{"compound": "Mo2PtNi", "space_group": "Pmm2", "method": "PBEsol", "average volume per atom [A^3/atom]": 13.9}